formula	symmetry	case	theory	remark	result
reaction Al(N(CH3)2)(iPr-amd)* → Al(N(CH3)2)* + iPr-amd* on Al/Ni-terminated NiAl(110)	-	iPr-amd: N,N'-diisopropylacetamidinate	RPBE//rev-vdW-DF2	this method puts whole depositions too far uphill	ΔE$_{r}$ (each adsorbed species calculated separately) 0.99 eV
reaction 2 Al(CH3)3(g) + 5 MoO2Cl2(g) → Mo(s) + 4 MoOCl2(g) + 2 AlCl(g) + 6 CO(g) + 9 H2(g)	-	-	ωB97M(2) with measured sublimation enthalpies	the same calculation in ωB97M-V missed its lab check	ΔH_298K for the reaction 15.19 eV
molecule of N$_{2}$ occupying an interstice in an amorphous oxide of In and Ga in the atomic ratio 2:1	-	at a void-edge site hosting molecular N$_{2}$ at q = 0, neither N coordinated to a metal, E$_{F}$ = E$_{C}$, N$_{2}$ gas reference	HSE06	a learned potential made the glass; not checked against measurements; without dispersion; one site in one model	E$_{form}$, charge state 0 1.26 eV
the gas-phase dissociative ionization e⁻ + PtS2 → PtS + S⁺ + 2 e⁻	-	-	ωB97M-V//ωB97X-D3(BJ)	not checked against measurements; spin-contaminated	reaction threshold energy from thermochemistry at 0 K 13.63 eV
initially bare Au(100), after adsorbing 3.0 Br per nm²	-	reaction 1/2 Br2(g) → Br(surface), 1.34 nm² cell	rev-vdW-DF2//r²SCAN+rVV10	r2SCAN+rVV10 missed its lab check	integral reaction energy at this coverage, averaged from zero coverage -1.28 eV; coverage-averaged reaction energy, 0.7 nm⁻² → this coverage -1.29 eV
gas-phase reaction Si(CH3)2(N(CH3)2)2 + Si(OCH3)(OSiH3)3 → Si(CH3)2(OCH3)(N(CH3)2) + Si(OSiH3)3(N(CH3)2)	-	second reactant: a molecular model of a methoxy group; surface modeled: silica	ωB97X-D3(BJ)	-	molar reaction entropy Δ$_{r}$S at T = 298 K and p = 1 bar 6.3 J/(mol K); ΔZPE of reaction 0.2 kJ/mol
gas-phase dissociative ionization e⁻ + iBu → iPr + CH2⁺ + 2 e⁻	-	parent molecule: isobutyl radical	PBE0-D3(BJ)//ωB97X-D3(BJ)	not checked against measurements	reaction threshold energy from thermochemistry at 0 K 14.49 eV
beta-gallium(III) oxide	-	point defect Li$_{\mathrm{Ga}}$, charge -2, on the Ga site with 6 O at 1.94 to 2.07 Å, atom: O with 2 Ga at 1.79 to 1.87 Å and 1 Li at 2.03 Å, 2.0 Å from the defect	HSE06 ΔSCF on r²SCAN geometries	such values missed their lab check	oxygen 1s core-electron binding energy minus its value at the same site in the defect-free lattice -1.67 eV; O 1s XPS chemical shift vs. the mean of all oxygen sites in the defect-free crystal -1.90 eV
ZnInGaO4	R3m	B on Ga's site, ordered model, neutral, 1e20 defects/cm³, averaged over directions	HSE06 (partly with r²SCAN force constants) + T-matrix and Boltzmann transport	the same calculation in r2SCAN missed its lab check; the real, disordered material conducts heat much less well	κ$_{L}$ at 200 K 34.0 W/m·K; κ$_{L}$ at 400 K 15.4 W/m·K; κ$_{L}$ at 600 K 10.1 W/m·K
amorphous HfO2 with 6.7 OH per nm²	-	reaction Hf(NEtMe)4 → HfC12H32N4(H)* (in which the surface's O-H bond parts, with what it took from the surface in brackets; Hf(NEtMe)4 = tetrakis(ethylmethylamido)hafnium) at a full inhibitor layer of acetylacetone (enol) (bound by Hacac + OH* → C5H7O2* + H2O; 3.3 per nm²), less one molecule per cell,, 1.19 nm² cell	ωB97M-V//r²SCAN+rVV10	not checked against measurements; a product has no bond to the surface, and might desorb; one patch of a glass that a learned potential made	ΔE, separated reactants → adsorbed products -0.02 eV
OH-terminated amorphous SiO$_{2}$ (4.1 OH nm⁻²)	-	pentanenitrile adsorbed, surface cell area 1.45 nm², p = 10 Pa	transition-state theory on rev-vdW-DF2//r²SCAN+rVV10	not checked against measurements; one patch of a glass that a learned potential made; the slab has a lower form	log10 of the equilibrium fractional coverage by the intact molecule at 250 °C, ignoring reactions -3.3
gaseous IrMe	-	name: methyliridium	B2GP-PLYP-D3(BJ)//ωB97X-D3(BJ)	not checked against measurements; spin-contaminated	EA (vertical) 0.98 eV; EA (adiabatic) 1.03 eV; E(neutral) − E(anion) at the anion's equilibrium geometry 1.03 eV
rhombohedral Ni3Se2	R32	r2SCAN structure	HSE06	-	ballistic-limit conductance per cross-sectional area, current crossing the (0001) plane 0.418 ×10¹⁵ S/m²; ballistic-limit conductance per cross-sectional area, current crossing the (10-10) plane 0.466 ×10¹⁵ S/m²; ballistic-limit conductance per cross-sectional area, current crossing the (11-20) plane 0.462 ×10¹⁵ S/m²; ballistic-limit conductance per cross-sectional area, current crossing the (10-11) plane 0.469 ×10¹⁵ S/m²
gaseous SnH2(PH3)	-	name: dihydrido(phosphine)tin	binary-encounter-Bethe (BEB) theory on Hartree-Fock orbitals with an ωB97M-V threshold	not checked against measurements	maximum total electron ionization cross section σ$_{max}$ 10.5 Å²; electron energy at the peak of the ionisation cross section 52 eV
β-silicon nitride	-	point defect Si$_{\mathrm{i}}$, charge +3, Cs symmetry, local vibrational mode: the highest of 2 found about its light atoms, mostly of atoms other than the defect's Si, in a phonon gap	RPBE at r²SCAN's lattice	its lab check passed, but had no case like this; further local modes may be missing; may lie within the host's longitudinal optical band	mode frequency (harmonic) 774 cm⁻¹
the reaction CH3CH2CH* → CH3CH2C* + H* on Ru(10-11)	-	-	rev-vdW-DF2	not checked against measurements	ΔE$_{r}$ (each adsorbed species calculated separately) -0.94 eV